Computed values

- Bi2P2Te4IBr3 in Cm: LDA (remark: doubtful: it includes the strain energy of another functional's geometry) formation energy referenced to the Pm phases of BiPTe2I2 and BiPTe2Br2 3.334 meV/atom